| Compound | Space group | Case | Functional | Remark | Result |
|---|---|---|---|---|---|
| Hf2Ti3MoSi4 | Pm | - | r2SCAN | - | formation energy per atom -0.77 eV per atom |
| BaZn2Al (11-20) | R3m, No. 160 | t_film = 6.5 Å | r2SCAN | - | electron work function 3.15 eV |
| ordered In0.25Ga0.75 | P4mm, No. 99 | point defect Cd_In, 1/8 substitution | MS0 | doubtful | D(E) averaged from about 0.4 eV below to about 0.4 eV above EF 0.372 states/eV per atom |
| PtTeCl2 | - | neutral point defect Te_Pt in a sheet, supercell size: 32 atoms | HSE06 | - | E_vac − E_CBM 4.69 eV |
| InNiGe (110) | F-43m, No. 216 | t_film = 4.2 Å | PBEsol | - | surface energy γ 1.01 J/m2 |
| HgZn5S3Se3 | Pmm2, No. 25 | neutral point defect V_Se (site 2 of 3), 24 atoms per supercell, pure elements as reference | r2SCAN | - | defect formation enthalpy ΔHf 3.48 eV |
| BaNi4Ga6 | P-6m2, No. 187 | - | HISS | - | D(E) averaged from about 0.4 eV below to about 0.4 eV above EF 0.279 states/eV per atom |
| SnTe2 | P-3m1 | (0001) surface, 17.1 Å film | HSE06 | - | computed band gap 0.00 eV |
| SrPdSi (001) | P213, No. 198 | t_film = 9.7 Å | r2SCAN | - | surface energy γ 1.14 J/m2 |
| ZrNi2Si3 | C2/m | Zn substituting for Si (5-fold site), 1 in 24 | r2SCAN | doubtful | energy of substitution 2.11 eV |
| YNi2Al2 | I4/mmm, No. 139 | - | r2SCAN+rVV10 | - | formation energy per atom -0.59 eV per atom |
| Pd3Se2 (0001) | R32, No. 155 | t_film = 13.0 Å | optB88-vdW | - | D(E) averaged from about 0.2 eV below to about 0.2 eV above EF 0.674 states/eV per atom |
| BaO6Br2 | C2/c, No. 15 | neutral point defect V_Br, 36 atoms per supercell, pure elements as reference | PBEsol | - | defect formation enthalpy ΔHf 1.23 eV |
| HgTeO3 | P-1, No. 2 | point defect Cd_Hg (5-fold site), 1/8 substitution | r2SCAN | doubtful: the cell isn't fully relaxed | energy of substitution -2.01 eV |
| FrPbSb | C2/m | (110) surface, 8.6 Å film | r2SCAN | - | ionization potential (IP) 3.60 eV |
| Y5FeTe4 | I4/m, No. 87 | - | HSE06 | - | computed band gap 0.00 eV |
| Ga2Al2AsSb3 | Cm | neutral Ga-on-Sb antisite (site 6 of 6), 48-atom cell, from the pure elements | PET-OMat-S (machine-learned potential) | - | defect formation enthalpy ΔHf 1.65 eV |
| BaNi3 (11-20) | R-3m, No. 166 | t_film = 4.1 Å | HSE06 | - | computed band gap 0.00 eV |
| Co6NiPd | Pmm2 | - | AM05 | - | D(E) averaged from about 0.4 eV below to about 0.4 eV above EF 1.048 states/eV per atom; spin polarisation of the electronic states near the Fermi level -52.34 %; highest spin moment of any atom 1.621 μB |
| Sn5Ge2Si5 | P1, No. 1 | neutral point defect V_Ge (next to 2 Si and 2 Sn), supercell size: 24 atoms | r2SCAN | - | computed HOMO-LUMO energy gap ΔEHL 0.000 eV |
| V2OH2F2 | C2/c, No. 15 | - | vdW-DF2 | doubtful: it includes the strain energy of another functional's geometry | formation energy per atom -1.76 eV per atom |
| Ni7As2Te | I4/mmm, No. 139 | point defect Zn_Ni (12-fold site), doped with 14.3% zinc | r2SCAN | - | cell parameter a 3.964 Å; c-axis length 17.32 Å; mean dopant-site bond length (CN = 12) 2.689 Å; relative change in mean atomic volume 4.282 % |
| CuInTeS | Cc | - | optPBE-vdW | - | average volume per atom 26.6 A^3/atom |
| ordered Ba0.75Ca0.25 | P4/mmm, No. 123 | neutral point defect Ba_Ca, supercell size: 32 atoms | PBEsol | - | D(E) averaged from about 0.4 eV below to about 0.4 eV above EF 1.482 states/eV per atom |